the saddle point for the gas-phase Pt(CH2CHCH2)2 + Al(CH3)3 → Pt(CH2CHCH2)(CH3) + Al(CH2CHCH2)(CH3)2 ligand-exchange reaction (on the S = 0 spin surface) was studied in ωB97X-D3(BJ), where its magnitude of the imaginary vibrational frequency equals 162 cm-1, its length of the additional Pt-Al bond between the two reactants equals 2.53 Å, its Mayer bond order of the additional Pt–Al bond between the two reactants equals 0.30 and its Hirshfeld group charge Q of the atoms originating from the first reactant equals 0.20 e.
Within ωB97X-D3(BJ), the transition state for the gas-phase abstraction reaction SiH2Cl2 + SiH3 → SiH2Cl + SiH3Cl (on the doublet surface) is found to have a magnitude of the imaginary vibrational frequency of 110 cm-1, a length of the additional Si–Si bond between the two reactants of 2.55 Å, a Mayer bond order for the extra Si-Si bond linking the two reactants of 0.55, a Hirshfeld group charge Q of the atoms originating from the first reactant of -0.09 e and a sum of atomic spin populations over the first reactant of 0.65.
the transition state of the gas-phase reaction Si(CH3)3(NHSi(CH3)3) + HOSiH2OSiH2OH → Si(CH3)3(OSiH2OSiH2OH) + Si(CH3)3(NH2) (singlet path; path: proton relay through the neighboring OH; second reactant: a molecular model of a pair of neighbouring silanols; surface modeled: silica) was studied in ωB97X-D3(BJ), where its magnitude of the imaginary vibrational frequency equals 73 cm-1 and its Hirshfeld group charge Q of the atoms originating from the first reactant equals 0.48 e.
the activated complex in the gas-phase reaction between MoO2Br2 and SiCl(OSiH3)3 yielding MoO2BrCl and SiBr(OSiH3)3 (singlet path; second reactant: a molecular model of a chloride; surface modeled: silica) was studied in ωB97X-D3(BJ), where its magnitude of the imaginary vibrational frequency equals 96 cm-1 and its Hirshfeld group charge Q of the atoms originating from the first reactant equals 0.03 e.
the transition state for conversion of SiH(CH3)3 and HCOOH into SiH(CH3)2(OCHO) and CH4 by homogeneous vapor-phase protonolysis (on the S = 0 spin surface) was studied in ωB97X-D3(BJ), where its magnitude of the imaginary vibrational frequency equals 1196 cm-1 and its Hirshfeld group charge Q of the atoms originating from the first reactant equals 0.09 e.
the transition state of the gas-phase protolysis Ni(CH2CHCH2)Cp + CH3OH → Ni(CH3O)Cp + CH3CHCH2 (on the S = 1 surface) was studied in ωB97X-D3(BJ), where its magnitude of the imaginary vibrational frequency equals 1372 cm-1, its Hirshfeld group charge Q of the atoms originating from the first reactant equals 0.04 e and its sum of atomic spin populations over the first reactant equals 1.89.
the transition state of the gas-phase reaction HfI4 + SiH3NHSiH3 → Hf(N(SiH3)2)I3 + HI (singlet path; second reactant: a molecular model of an imide bridge; surface modeled: silicon nitride) was studied in ωB97X-D3(BJ) (remark: another of the model's groups binds in the highest saddle, which may lie too low), where its magnitude of the imaginary vibrational frequency equals 561 cm-1, its length of the additional Hf-Si bond between the two reactants equals 2.89 Å, its Mayer bond order of the additional Hf–Si bond between the two reactants equals 0.24, its length of the additional Hf-H bond between the two reactants equals 2.33 Å, its Mayer bond order of the additional Hf–H bond between the two reactants equals 0.20 and its Hirshfeld group charge Q of the atoms originating from the first reactant equals 0.06 e.
the gas-phase transition state leading from Ru(CO)3 and N2H4 to the oxidative-addition product Ru(NH2)2(CO)3 (on the S = 0 spin surface) was studied in ωB97X-D3(BJ) (remark: spin-contaminated), where its magnitude of the imaginary vibrational frequency equals 1236 cm-1, its Hirshfeld group charge Q of the atoms originating from the first reactant equals -0.09 e and its magnitude of the net spin population on the first reactant's atoms equals 0.41.
Within ωB97X-D3(BJ), the transition state of the gas-phase insertion SiCl4 + SiH2 → SiH2ClSiCl3 (singlet path) is found to have a magnitude of the imaginary vibrational frequency of 133 cm-1 and a Hirshfeld group charge Q of the atoms originating from the first reactant of 0.08 e.
the Ga(C2H5)3 + H → Ga(CH3CH)(C2H5)2 + H2 abstraction transition state in the gas phase (on the doublet surface) was studied in ωB97X-D3(BJ), where its magnitude of the imaginary vibrational frequency equals 1375 cm-1, its Hirshfeld group charge Q of the atoms originating from the first reactant equals 0.04 e and its sum of atomic spin populations over the first reactant equals 0.54.
the transition state of the gas-phase ligand exchange Pt(acac)2 + AlCl3 → Pt(acac)Cl + Al(acac)Cl2 (singlet path; acac: acetylacetonate) was studied in ωB97X-D3(BJ), where its magnitude of the imaginary vibrational frequency equals 185 cm-1, its length of the additional O-Al bond between the two reactants equals 1.98 Å, its Mayer bond order of the additional O–Al bond between the two reactants equals 0.46 and its Hirshfeld group charge Q of the atoms originating from the first reactant equals 0.50 e.
the proton-transfer transition state of the gas-phase ligand exchange MoCl5 + (CH3)2NNH2 → Mo(CH3N(CH3)NH)Cl4 + HCl (on the doublet surface) was studied in ωB97X-D3(BJ), where its magnitude of the imaginary vibrational frequency equals 1042 cm-1, its Hirshfeld group charge Q of the atoms originating from the first reactant equals -0.36 e and its sum of atomic spin populations over the first reactant equals 1.01.
the saddle point for the gas-phase WF6 + BCl3 → WClF5 + BCl2F ligand-exchange reaction (step 1 of the 2-step singlet mechanism) was studied in ωB97X-D3(BJ), where its magnitude of the imaginary vibrational frequency equals 229 cm-1 and its Hirshfeld group charge Q of the atoms originating from the first reactant equals 0.03 e.
the activated complex in the gas-phase reaction between HF and Si(NH2)(OSiH3)3 yielding NH3 and SiF(OSiH3)3 (singlet path; second reactant: a molecular model of an amino group on oxide; surface modeled: silicon oxynitride) was studied in ωB97X-D3(BJ), where its magnitude of the imaginary vibrational frequency equals 220 cm-1 and its Hirshfeld group charge Q of the atoms originating from the first reactant equals -0.15 e.
Within ωB97X-D3(BJ), the transition state of the gas-phase insertion MoH2Cp2 + SiCl2 → MoH(SiHCl2)Cp2 (on the S = 0 spin surface) is found to have a magnitude of the imaginary vibrational frequency of 412 cm-1, a length of the additional H-Si bond between the two reactants of 1.85 Å, a Mayer bond order of the additional H–Si bond between the two reactants of 0.32 and a Hirshfeld group charge Q of the atoms originating from the first reactant of 0.09 e.
Within ωB97X-D3(BJ), the transition state for formation of WO(SiH3)F3 and SiH3F from WOF4 and Si2H6 by homogeneous vapor-phase silylation (on the S = 0 spin surface) is found to have a magnitude of the imaginary vibrational frequency of 63 cm-1 and a Hirshfeld group charge Q of the atoms originating from the first reactant of -0.43 e.
Within ωB97X-D3(BJ), the transition state of the gas-phase oxidative addition Ir(acac)(CO)2 + CH3OH → IrH(CH3O)(acac)(CO)2 (singlet path; acac: acetylacetonate) is found to have a magnitude of the imaginary vibrational frequency of 1382 cm-1 and a Hirshfeld group charge Q of the atoms originating from the first reactant of 0.08 e.
Within ωB97X-D3(BJ), the transition state of the gas-phase reaction Ru(C2H5)Cp(CO)2 + B(OH)(OSiH3)2 → Ru(OB(OSiH3)2)Cp(CO)2 + C2H6 (singlet path, step 2 of 2; second reactant: a molecular model of boron's hydroxyl; surface modeled: silica) is found to have a magnitude of the imaginary vibrational frequency of 140 cm-1, a length of the additional Ru-H bond between the two reactants of 2.00 Å, a Mayer bond order of the additional Ru–H bond between the two reactants of 0.14 and a Hirshfeld group charge Q of the atoms originating from the first reactant of 0.65 e.
the transition state of the gas-phase ligand exchange SiH2Cl2 + Al(N(CH3)2)3 → SiHCl2N(CH3)2 + AlH(N(CH3)2)2 (step 2 of the 2-step singlet mechanism) was studied in ωB97X-D3(BJ), where its magnitude of the imaginary vibrational frequency equals 32 cm-1, its length of the additional Si-Al bond between the two reactants equals 2.67 Å, its Mayer bond order of the additional Si–Al bond between the two reactants equals 0.25 and its Hirshfeld group charge Q of the atoms originating from the first reactant equals -0.17 e.
Within ωB97X-D3(BJ), the transition state for formation of SiH3SiH2I and HI from SiH2I2 and SiH4 by homogeneous vapor-phase silylation (on the S = 0 spin surface) is found to have a magnitude of the imaginary vibrational frequency of 697 cm-1, a length of the additional Si-H bond between the two reactants of 1.65 Å, a Mayer bond order of the additional Si–H bond between the two reactants of 0.34 and a Hirshfeld group charge Q of the atoms originating from the first reactant of -0.19 e.
the transition state of the gas-phase reaction RuCp2 + Si(CH3)(OSiH3)3 → Ru(CH3)Cp + Si(OSiH3)3(cyclo[CHCHCHCHCH]) (singlet path; second reactant: a molecular model of a methyl; surface modeled: a low-k organosilicate) was studied in ωB97X-D3(BJ) (remark: another of the model's groups binds in the highest saddle, which may lie too low), where its magnitude of the imaginary vibrational frequency equals 405 cm-1, its length of the additional Ru-Si bond between the two reactants equals 2.93 Å, its Mayer bond order of the additional Ru–Si bond between the two reactants equals 0.13, its length of the additional Ru-O bond between the two reactants equals 2.15 Å, its Mayer bond order of the additional Ru–O bond between the two reactants equals 0.21 and its Hirshfeld group charge Q of the atoms originating from the first reactant equals 0.28 e.
the SiH3I + H → SiH3 + HI abstraction transition state in the gas phase (on the doublet surface) was studied in ωB97X-D3(BJ), where its magnitude of the imaginary vibrational frequency equals 188 cm-1, its Hirshfeld group charge Q of the atoms originating from the first reactant equals -0.01 e and its sum of atomic spin populations over the first reactant equals 0.63.
Within ωB97X-D3(BJ), the transition state of the gas-phase reaction SiCl3(CH2CH2CH3) + Si(NH2)3 → SiCl2(CH2CH2CH3) + SiCl(NH2)3 (doublet path; second reactant: a molecular model of a K centre, which is a threefold Si with an unpaired electron; surface modeled: silicon nitride) is found to have a magnitude of the imaginary vibrational frequency of 120 cm-1, a length of the additional Si–Si bond between the two reactants of 2.60 Å, a Mayer bond order for the extra Si-Si bond linking the two reactants of 0.48, a Hirshfeld group charge Q of the atoms originating from the first reactant of -0.19 e and a sum of atomic spin populations over the first reactant of 0.69.
the transition state of the gas-phase reaction MoH2Cp2 + cyclo[OSiH2OSiH2OSiH2OSiH2] → MoH(OSiH2OSiH2OSiH2OSiH3)Cp2 (singlet path; second reactant: a molecular model of a siloxane ring of four Si; surface modeled: silica) was studied in ωB97X-D3(BJ), where its magnitude of the imaginary vibrational frequency equals 434 cm-1, its length of the additional Mo-Si bond between the two reactants equals 3.38 Å, its Mayer bond order of the additional Mo–Si bond between the two reactants equals 0.12 and its Hirshfeld group charge Q of the atoms originating from the first reactant equals 0.51 e.
the gas-phase transition state leading from Ir(CH2CHCH2)(CO)3 and HCl to the oxidative-addition product IrH(CH2CHCH2)Cl(CO)3 (on the S = 0 spin surface) was studied in ωB97X-D3(BJ), where its magnitude of the imaginary vibrational frequency equals 707 cm-1 and its Hirshfeld group charge Q of the atoms originating from the first reactant equals 0.06 e.
the transition state of the gas-phase oxidative addition Ru(tmm)(CO)2 + CH3OH → RuH(CH3O)(tmm)(CO)2 (singlet path; tmm: trimethylenemethane) was studied in ωB97X-D3(BJ), where its magnitude of the imaginary vibrational frequency equals 835 cm-1, its length of the additional C-H bond between the two reactants equals 1.88 Å, its Mayer bond order of the additional C–H bond between the two reactants equals 0.17 and its Hirshfeld group charge Q of the atoms originating from the first reactant equals 0.22 e.
the transition state of the gas-phase reaction Al(CH3CH(CH3)O)(CH3)2 + Si(OH)3(Si(OH)3) → Al(Si(OH)3)(CH3)2 + Si(OH)3(OCH(CH3)2) (singlet path, step 2 of 2; second reactant: a molecular model of an oxygen vacancy, which is an Si-Si bond; surface modeled: silica) was studied in ωB97X-D3(BJ) (remark: another of the model's groups binds in the highest saddle, which may lie too low), where its magnitude of the imaginary vibrational frequency equals 131 cm-1, its length of the additional Al-O bond between the two reactants equals 2.00 Å, its Mayer bond order of the additional Al–O bond between the two reactants equals 0.48 and its Hirshfeld group charge Q of the atoms originating from the first reactant equals 0.00 e.
Within ωB97X-D3(BJ), the gas-phase TS connecting the reactants WF6 and cyclo[OSiH2OSiH2OSiH2] with the product W(OSiH2OSiH2OSiH2F)F5 (singlet path; second reactant: a molecular model of a siloxane ring of three Si; surface modeled: silica) is found to have a magnitude of the imaginary vibrational frequency of 131 cm-1 and a Hirshfeld group charge Q of the atoms originating from the first reactant of 0.02 e.
the transition state of the gas-phase protolysis Rh(C2H4)2(acac) + HCOOH → Rh(C2H4)2(HCOO) + Hacac (singlet path; Hacac: acetylacetone (enol), acac: acetylacetonate) was studied in ωB97X-D3(BJ), where its magnitude of the imaginary vibrational frequency equals 696 cm-1 and its Hirshfeld group charge Q of the atoms originating from the first reactant equals 0.09 e.
Within ωB97X-D3(BJ), the transition state of the gas-phase reaction HfCpCl3 + Si(NH2)3 → HfCpCl2 + SiCl(NH2)3 (doublet path; second reactant: a molecular model of a K centre, which is a threefold Si with an unpaired electron; surface modeled: silicon nitride) (remark: another of the model's groups binds in the highest saddle, which may lie too low) is found to have a magnitude of the imaginary vibrational frequency of 213 cm-1, a length of the additional Hf-Si bond between the two reactants of 2.74 Å, a Mayer bond order of the additional Hf–Si bond between the two reactants of 0.44, a length of the additional Hf-N bond between the two reactants of 2.40 Å, a Mayer bond order of the additional Hf–N bond between the two reactants of 0.43 and a Hirshfeld group charge Q of the atoms originating from the first reactant of -0.26 e.
the transition state of the gas-phase protolysis WH2Cp2 + N2H4 → WH(NH2NH)Cp2 + H2 (singlet path) was studied in ωB97X-D3(BJ), where its magnitude of the imaginary vibrational frequency equals 637 cm-1, its length of the additional W-H bond between the two reactants equals 2.45 Å, its Mayer bond order of the additional W–H bond between the two reactants equals 0.13 and its Hirshfeld group charge Q of the atoms originating from the first reactant equals -0.11 e.
the transition state of the gas-phase ligand exchange Pt(MeCp)(CH3)3 + AlH(CH3)2 → PtH(MeCp)(CH3)2 + Al(CH3)3 (step 1 of the 2-step singlet mechanism) was studied in ωB97X-D3(BJ), where its magnitude of the imaginary vibrational frequency equals 273 cm-1, its length of the additional Pt-Al bond between the two reactants equals 2.94 Å, its Mayer bond order of the additional Pt–Al bond between the two reactants equals 0.13 and its Hirshfeld group charge Q of the atoms originating from the first reactant equals 0.18 e.